DFT results

Within DFT (PBEsol), Ni₂In₃ (P-3m1, No. 164) is found to have a N(E) within ~0.4 eV of EF of 0.344 states/eV per atom. Within DFT (PBEsol), HfMoN₂(11-20) surface (P-6m2, No. 187) (9.1 Å slab) is found to have a work function of 3.0 eV. A titanium atom occupying a tantalum lattice site in ZrTaC₂ (R-3m, No. 166) (1 out of 7) was studied in DFT (PBE), where its substitutional energy equals -0.3 eV. Within DFT (PBEsol), La₃Sc(100) surface (Imm2, No. 44) (7.2 Å slab) is found to have an E_surf of 0.9 J/m^2. Within HSE06@PBE, a carbon atom occupying a nitrogen lattice site in Sr₂NCl (R-3m, No. 166) (1 out of 7) (remark: doubtful) is found to have a calculated widest DOS gap near the Fermi level EF of 1.384 eV. Within PBE+D3(BJ), Sn₃Hf₃S₆Te₅Se (P31m, No. 157) is found to have a cell volume per atom of 26 Å3/atom. A neutral Hf vacancy in Co2HfSi2 (I4/mmm) (25-atom cell) was studied in DFT (PBEsol), where its average outward breathing displacement of the defect's nearest neighbours equals 0.000 Å and its maximum atomic displacement in the host lattice equals 0.075 Å. Within DFT (PBEsol), a neutral Si vacancy (site 3 of 3) in GeSi3 (Pmm2) (under +1% of biaxial strain in the (100) plane ({110} on the underlying cubic axes), 32-atom cell) is found to have an average outward breathing displacement of the defect's nearest neighbours of -0.183 Å and a maximum atomic displacement in the host lattice of 0.364 Å.